DFT results

| formula | system | method | remark | result |
|---|---|---|---|---|
| reduced-density amorphous InGaZnO4 (ρ = 5.53 g cm⁻³) | O atom (bonded to 2 In and 2 Zn; 3.47 Å from the defect) at an O vacancy (charge 0; the missing O was bonded to 1 Ga and 2 Zn; nearest metals Ga at 1.4 Å, Zn at 1.8 Å, Ga at 2.9 Å, Zn at 3.1 Å and Ga at 3.8 Å) | DFT (r2SCAN) | such values missed their lab check; a learned potential made the glass | quadrupole coupling C_Q of ¹⁷O -3.05 MHz; field-gradient asymmetry η 0.53 |
| amorphous oxide with a metal composition of In:Ga:Zn = 3:1:2 | O atom (bonded to 3 In and 1 Zn at 1.91 to 2.24 Å), pristine structure from quench run 4 | r2SCAN with semicore states | such values missed their lab check; a learned potential made the glass | quadrupole coupling C_Q of ¹⁷O 2.41 MHz |
| amorphous oxide with a metal composition of In:Ga:Zn = 3:2:1 | O atom (bonded to 3 In and 1 Ga; 3.24 Å from the defect) at an O vacancy holding one H (charge -1; as H on metal; the missing O was bonded to 3 In and 1 Ga; nearest metals Ga at 1.6 Å, In at 1.7 Å, In at 2.3 Å, In at 2.5 Å and Ga at 3.7 Å) | LAK on r2SCAN geometries | such values missed their lab check; a learned potential made the glass; it may ionize in a larger cell; metals trap two of the electrons, and in HSE06 such forms are almost never as stable as charge +1 | quadrupole coupling C_Q of ¹⁷O -1.95 MHz |
| am-In2O3 | O atom (bonded to 3 In; 3.21 Å from the defect) at interstitial H (charge -1; as a hydroxyl; nearest metals In at 2.6 Å, In at 2.7 Å, In at 3.0 Å, In at 3.2 Å and In at 3.2 Å) | HSE06 on r2SCAN geometries | such values missed their lab check; a learned potential made the glass; it may ionize in a larger cell; metals trap two of the electrons, and in HSE06 such forms are almost never as stable as charge +1; includes a lasting rearrangement of the glass | quadrupole coupling C_Q of ¹⁷O -2.68 MHz |
| amorphous oxide with a metal composition of In:Ga:Zn = 5:1:6 | O atom (bonded to 3 Zn at 1.87 to 1.93 Å), pristine structure from quench run 3 | r2SCAN with semicore states | such values missed their lab check; a learned potential made the glass | quadrupole coupling C_Q of ¹⁷O -2.54 MHz |
| amorphous oxide with a metal composition of In:Ga:Zn = 5:1:3 | O atom (bonded to 3 In and 1 Zn; 2.59 Å from the defect) at an O vacancy holding one H (charge -1; as H on metal; the missing O was bonded to 3 In and 1 Zn; nearest metals In at 1.9 Å, Zn at 2.3 Å, In at 2.3 Å, In at 2.5 Å and In at 3.7 Å) | HSE06 on r2SCAN geometries | such values missed their lab check; a learned potential made the glass; it may ionize in a larger cell; metals trap two of the electrons, and in HSE06 such forms are almost never as stable as charge +1; the sign means little, as η is near 1 | quadrupole coupling C_Q of ¹⁷O -1.27 MHz |
| amorphous Ga-Zn-O with Ga:Zn = 5:1 | O atom (neighbours Ga at 1.90 Å (which has 4 O), Ga at 1.90 Å (5 O), Ga at 2.12 Å (5 O), Zn at 2.14 Å (4 O); 3.09 Å from the defect) at an O vacancy (charge +2; the missing O was bonded to 3 Ga and 1 Zn; nearest metals Ga at 2.1 Å, Ga at 2.3 Å, Ga at 2.8 Å, Zn at 2.9 Å and Ga at 3.1 Å) | LAK on r2SCAN geometries | such values missed their lab check; a learned potential made the glass; includes a lasting rearrangement of the glass | quadrupole coupling C_Q of ¹⁷O 3.54 MHz; field-gradient asymmetry η 0.55 |
| amorphous In-Zn-O with In:Zn = 1:5 | O atom (bonded to 1 In and 3 Zn at 1.97 to 2.11 Å), pristine structure from quench run 2 | LAK on r2SCAN geometries | such values missed their lab check; a learned potential made the glass | quadrupole coupling C_Q of ¹⁷O 1.90 MHz |
| amorphous oxide with a metal composition of In:Ga:Zn = 1:1:2 | O atom (bonded to 2 Ga and 1 Zn at 1.81 to 2.02 Å), pristine structure from quench run 2 | r2SCAN with semicore states | such values missed their lab check; a learned potential made the glass | quadrupole coupling C_Q of ¹⁷O 5.19 MHz |
| amorphous oxide with a metal composition of In:Ga:Zn = 1:2:1 | O atom (bonded to 2 In, 1 Ga and 1 Zn; 3.97 Å from the defect) at interstitial H (charge -1; as a hydroxyl; nearest metals Ga at 2.5 Å, Ga at 2.6 Å, Ga at 2.6 Å, In at 2.7 Å and Ga at 3.4 Å) | HSE06 on r2SCAN geometries | such values missed their lab check; a learned potential made the glass; metals trap two of the electrons, and in HSE06 such forms are almost never as stable as charge +1; includes a lasting rearrangement of the glass | quadrupole coupling C_Q of ¹⁷O -2.51 MHz |
| amorphous In-Zn oxide (In:Zn = 1:3) | O atom (bonded to 1 In and 3 Zn; 3.75 Å from the defect) at interstitial H (charge -1; as a hydroxyl; nearest metals Zn at 2.4 Å, In at 2.5 Å, Zn at 2.6 Å, In at 2.6 Å and Zn at 2.8 Å) | LAK on r2SCAN geometries | such values missed their lab check; a learned potential made the glass; metals trap two of the electrons, and in HSE06 such forms are almost never as stable as charge +1; includes a lasting rearrangement of the glass | quadrupole coupling C_Q of ¹⁷O 3.49 MHz |
| amorphous In-Ga-Zn oxide (In:Ga:Zn = 3:1:1) | O atom (bonded to 3 In and 1 Zn; 3.65 Å from the defect) at interstitial H (charge +1; as a hydroxyl; nearest metals In at 2.6 Å, In at 2.7 Å, Zn at 2.9 Å, In at 2.9 Å and In at 3.1 Å) | DFT (r2SCAN) | such values missed their lab check; a learned potential made the glass | quadrupole coupling C_Q of ¹⁷O -2.91 MHz; field-gradient asymmetry η 0.84 |